glassy In0.59Hf0.18Zn0.18Ga0.05O1.5 | r²SCAN with HSE06's shift (remark: a learned potential made the glass) | refractive index at 633 nm: 2.096
glassy Al0.52Si0.3Y0.18OxNy (N/(N+O) = 0.13) | r²SCAN (remark: a learned potential made the glass) | static dielectric constant: 9.77
glassy Hf0.76Ti0.19Al0.05O1.975 | r²SCAN+rVV10 (remark: a learned potential made the glass) | density: 8.291 g/cm³ | Young's modulus: 148 GPa | mean coordination of the cations: 6.18 | mean bond length: 2.066 Å | formation energy: -3.63 eV/atom
glassy Ge42Se31Te27 | r²SCAN with HSE06's shift (remark: a learned potential made the glass) | refractive index at 1550 nm: 3.647